| Crystal | Symmetry | Method | Result |
|---|---|---|---|
| C18Mn13Y10 | I-43m | r2SCAN meta-GGA | avg. Bader vol. (Y) 13.4 Å3; avg. Bader vol. (Mn) 11.5 Å3; avg. Bader vol. (C) 13.5 Å3 |
| Ba4O12Pu3Y | P-1 | r²SCAN+U | avg. Bader vol. (Ba) 24.1 Å3; avg. Bader vol. (Y) 12.2 Å3; avg. Bader vol. (Pu) 15.2 Å3; avg. Bader vol. (O) 14.9 Å3 |
| Ca2CoPt3Si4 | P-4m2 | r2SCAN meta-GGA | avg. Bader vol. (Ca) 12.7 Å3; avg. Bader vol. (Co) 14.6 Å3; avg. Bader vol. (Pt) 25.7 Å3; avg. Bader vol. (Si) 12.9 Å3 |
| Ca2Ga5Zn12 | R-3m | r2SCAN meta-GGA | avg. Bader vol. (Ca) 14.0 Å3; avg. Bader vol. (Zn) 16.5 Å3; avg. Bader vol. (Ga) 17.6 Å3 |
| CuS2Y | P21/c | r2SCAN meta-GGA | avg. Bader vol. (Y) 14.3 Å3; avg. Bader vol. (Cu) 12.5 Å3; avg. Bader vol. (S) 23.8 Å3 |
| Gd2YPt2CuIn3 | Amm2 | r2SCAN meta-GGA | avg. Bader vol. (Gd) 17.5 Å3; avg. Bader vol. (Y) 15.5 Å3; avg. Bader vol. (Pt) 28.1 Å3; avg. Bader vol. (Cu) 17.8 Å3; avg. Bader vol. (In) 23.2 Å3 |
| YZr2Pd9 | P4/mmm | r2SCAN meta-GGA | avg. Bader vol. (Y) 13.1 Å3; avg. Bader vol. (Zr) 12.5 Å3; avg. Bader vol. (Pd) 17.5 Å3 |
| BrI2Li2Tl | P-4m2 | r²SCAN+rVV10 | avg. Bader vol. (Li) 4.0 Å3; avg. Bader vol. (Tl) 31.9 Å3; avg. Bader vol. (I) 49.7 Å3; avg. Bader vol. (Br) 46.6 Å3 |
| Al4Ga5Zn2 | P-1 | r2SCAN meta-GGA | avg. Bader vol. (Zn) 15.9 Å3; avg. Bader vol. (Ga) 18.4 Å3; avg. Bader vol. (Al) 14.0 Å3 |
| YRh3Ga2 | P6/mmm | r2SCAN meta-GGA | avg. Bader vol. (Y) 16.0 Å3; avg. Bader vol. (Rh) 19.7 Å3; avg. Bader vol. (Ga) 12.9 Å3 |
| GeRh4Zn3 | P4/mmm | r2SCAN meta-GGA | avg. Bader vol. (Rh) 15.9 Å3; avg. Bader vol. (Zn) 10.3 Å3; avg. Bader vol. (Ge) 12.0 Å3 |
| C2Ca5Se | Cm | r2SCAN meta-GGA | avg. Bader vol. (Ca) 29.8 Å3; avg. Bader vol. (C) 18.4 Å3; avg. Bader vol. (Se) 37.6 Å3 |
| Ag2Cl6Cu | P21/c | r²SCAN+U+rVV10 | avg. Bader vol. (Ag) 17.8 Å3; avg. Bader vol. (Cu) 11.0 Å3; avg. Bader vol. (Cl) 25.9 Å3 |
| BaSrCa2Au | P4/mmm | r2SCAN meta-GGA | avg. Bader vol. (Ba) 39.3 Å3; avg. Bader vol. (Sr) 57.0 Å3; avg. Bader vol. (Ca) 31.0 Å3; avg. Bader vol. (Au) 64.6 Å3 |
| GaRu2Zr | Fm-3m | r2SCAN meta-GGA | avg. Bader vol. (Ru) 18.2 Å3; avg. Bader vol. (Zr) 12.1 Å3; avg. Bader vol. (Ga) 12.8 Å3 |
| BaSn2 | Fd-3m | r2SCAN meta-GGA | avg. Bader vol. (Ba) 29.3 Å3; avg. Bader vol. (Sn) 33.4 Å3 |
| KP2Ru2 | I4/mmm | r2SCAN meta-GGA | avg. Bader vol. (K) 20.6 Å3; avg. Bader vol. (Ru) 17.9 Å3; avg. Bader vol. (P) 22.4 Å3 |
| CrPS2Se2 | C2/m | r²SCAN+rVV10 | avg. Bader vol. (Cr) 10.4 Å3; avg. Bader vol. (P) 12.2 Å3; avg. Bader vol. (Se) 27.2 Å3; avg. Bader vol. (S) 27.2 Å3 |
| AlGaZn3 | P63mc | r2SCAN meta-GGA | avg. Bader vol. (Zn) 15.4 Å3; avg. Bader vol. (Ga) 16.5 Å3; avg. Bader vol. (Al) 13.9 Å3 |
| AuPt2Y | I-4m2 | r2SCAN meta-GGA | avg. Bader vol. (Y) 12.7 Å3; avg. Bader vol. (Pt) 20.1 Å3; avg. Bader vol. (Au) 19.3 Å3 |
| Hg2TeSe | I-42d | r²SCAN+rVV10 | avg. Bader vol. (Hg) 28.6 Å3; avg. Bader vol. (Te) 38.7 Å3; avg. Bader vol. (Se) 31.1 Å3 |
| Br2Cl2Fr2Pb | I4/mmm | r²SCAN+rVV10 | avg. Bader vol. (Fr) 45.6 Å3; avg. Bader vol. (Pb) 23.0 Å3; avg. Bader vol. (Br) 47.3 Å3; avg. Bader vol. (Cl) 32.7 Å3 |
| RhSc4 | I4/m | r2SCAN meta-GGA | avg. Bader vol. (Sc) 18.4 Å3; avg. Bader vol. (Rh) 34.2 Å3 |
| Ba2CrO6Ta | P63/mmc | r²SCAN+U | avg. Bader vol. (Ba) 21.3 Å3; avg. Bader vol. (Cr) 7.7 Å3; avg. Bader vol. (Ta) 9.0 Å3; avg. Bader vol. (O) 12.6 Å3 |
| La11Ni4Sn6 | C2/m | r2SCAN meta-GGA | avg. Bader vol. (La) 26.9 Å3; avg. Bader vol. (Ni) 20.3 Å3; avg. Bader vol. (Sn) 41.0 Å3 |
| BaF12Sb2 | P-1 | r²SCAN+rVV10 | avg. Bader vol. (Ba) 22.9 Å3; avg. Bader vol. (Sb) 8.2 Å3; avg. Bader vol. (F) 14.0 Å3 |
| C7H8N2OS | P21/c | r²SCAN+rVV10 | avg. Bader vol. (C) 9.4 Å3; avg. Bader vol. (H) 5.7 Å3; avg. Bader vol. (O) 15.8 Å3; avg. Bader vol. (N) 14.7 Å3; avg. Bader vol. (S) 24.3 Å3 |
| Br3IK4 | Cmmm | r²SCAN+rVV10 | avg. Bader vol. (K) 22.2 Å3; avg. Bader vol. (I) 58.8 Å3; avg. Bader vol. (Br) 49.2 Å3 |
| BaCuNi | P21/m | r²SCAN+rVV10 | avg. Bader vol. (Ba) 47.1 Å3; avg. Bader vol. (Ni) 16.1 Å3; avg. Bader vol. (Cu) 21.4 Å3 |
| C10H10Br4I2N2O2U | P-1 | r²SCAN+rVV10 | avg. Bader vol. (N) 13.8 Å3; avg. Bader vol. (H) 5.3 Å3; avg. Bader vol. (U) 17.0 Å3; avg. Bader vol. (C) 10.3 Å3; avg. Bader vol. (O) 17.2 Å3; avg. Bader vol. (I) 44.5 Å3 |
| Ti3ICl7 | Cm | r²SCAN+U+rVV10 | avg. Bader vol. (Ti) 10.3 Å3; avg. Bader vol. (I) 39.3 Å3; avg. Bader vol. (Cl) 30.1 Å3 |
| B2Ba2CaO6 | C2/m | r2SCAN meta-GGA | avg. Bader vol. (Ba) 23.1 Å3; avg. Bader vol. (Ca) 11.3 Å3; avg. Bader vol. (B) 1.6 Å3; avg. Bader vol. (O) 15.3 Å3 |